{"compound": "MgMnF6", "space_group": "Fm-3m", "system": "spins parallel", "method": "optPBE-vdW", "total magnetic moment per atom [μB/atom]": 0.38}